{"compound": "TiTaNb4N6", "space_group": "#156", "method": "PET-OMat-S (machine-learned potential)", "compression modulus [GPa]": 260}
{"compound": "In2Ga3AlP6", "space_group": "#156", "method": "SevenNet-l3i5 (machine-learned potential)", "compression modulus [GPa]": 63}